With r2SCAN, we obtain for CoAl2Si (space group Cmc2_1, #36) a net spin moment of 0.00 μB/atom.
With r2SCAN, we obtain for MnPd2Al6 (space group I4/mmm, #139) (remark: the magnetic order is undecided) a net spin moment of 0.00 μB/atom.